Compound  Symmetry  System  Theory  Result
trigonal Zn3Cd3SeTe5  P3m1, #156  neutral Te-on-Zn antisite defect (TeZn) (next to 1 Se and 3 Te), 36-atom cell, from the pure elements  r2SCAN meta-GGA  formation energy 2.68 eV
monoclinic CoNi2Sn4 intermetallic  C2/m, #12  (110) facet, 7.6 Å film  WC  work function 4.33 eV